We ran GGA-PBEsol on Cu_Pd in CaPdRuGe2 (space group #119) (substituted fraction x = 1/5) and found that its density of states N(E) averaged over approximately EF ± 0.4 eV is 0.452 states/eV per atom.
We ran SOGGA on V_Pd^× (next to 4 La and 8 Pd) in LaPd6Te2 (space group #8) (periodic cell with 36 atoms) and found that its density of states N(E) averaged over approximately EF ± 0.4 eV is 0.519 states/eV per atom.
When V_Nb^× in TiMo2NbC4 (space group #2) (periodic cell with 32 atoms) is calculated with GGA-PBEsol, the density of states N(E) averaged over approximately EF ± 0.4 eV is 0.347 states/eV per atom.
We ran LDA on Co3Ni3GeSi5 (space group #25) and found that its density of states N(E) averaged over approximately EF ± 0.4 eV is 0.469 states/eV per atom, its spin polarisation of the electronic states near the Fermi level is -15.42 % and its largest local magnetic moment (spin contribution) is 0.383 μ_B.
We ran LDA on Au_Y^× in Ca2YAu3 (space group #65) (periodic cell with 24 atoms) and found that its density of states N(E) averaged over approximately EF ± 0.4 eV is 0.598 states/eV per atom.
When P_S (site 4 of 10) in Hf2Zr2NbS10 (space group #156) (substituted fraction x = 1/30) is calculated with HSE06+D3(BJ), the density of states N(E) averaged over approximately EF ± 0.4 eV is 0.235 states/eV per atom.
We ran GGA-PBEsol on V_Si^× (10-fold site) in HfTi3C2Si2 (space group #6) (periodic cell with 32 atoms) and found that its density of states N(E) averaged over approximately EF ± 0.4 eV is 0.455 states/eV per atom.
When MgSc5Se6 (space group C2/m) is calculated with HSE06, the density of states N(E) averaged over approximately EF ± 0.4 eV is 0.429 states/eV per atom.
When Mg2La8In (space group #12) is calculated with LDA, the density of states N(E) averaged over approximately EF ± 0.4 eV is 1.109 states/eV per atom.
When Sc3UCo6Ge2 (space group #156) is calculated with WC, the density of states N(E) averaged over approximately EF ± 0.4 eV is 1.095 states/eV per atom.
When a neutral Cu interstitial in SrMgCu2 (space group P63/mmc) (32-atom cell) is calculated with r²SCAN, the density of states N(E) averaged over approximately EF ± 0.4 eV is 0.447 states/eV per atom.
When Ti_Zr (site 2 of 3) in Zr3Al2 (space group #136) (substituted fraction x = 1/24) is calculated with GGA-PBEsol, the density of states N(E) averaged over approximately EF ± 0.4 eV is 1.025 states/eV per atom.
We ran LDA on V_Hf^× in HfTa3Si2 (space group #42) (periodic cell with 36 atoms) and found that its density of states N(E) averaged over approximately EF ± 0.4 eV is 0.574 states/eV per atom.
When NiAl2O4 (space group #141) is calculated with r²SCAN, the density of states N(E) averaged over approximately EF ± 0.4 eV is 0.432 states/eV per atom, the spin polarisation of the electronic states near the Fermi level is -100 % and the largest local magnetic moment (spin contribution) is 1.644 μ_B.
We ran r²SCAN on P_C in SrMo2Si2C (space group #123) (substituted fraction x = 1/4) and found that its density of states N(E) averaged over approximately EF ± 0.4 eV is 0.476 states/eV per atom.
When YPdAu4 (space group R3m) is calculated with LDA, the density of states N(E) averaged over approximately EF ± 0.4 eV is 0.430 states/eV per atom.